Computed values

Formula  Space group  Case  Theory  Density of states within about 0.4 eV of the Fermi level [states/eV per atom]
HfZr2NbN4  P4/mmm, #123  Na_Zr defect, substituted fraction x = 1/8  HSE06  0.265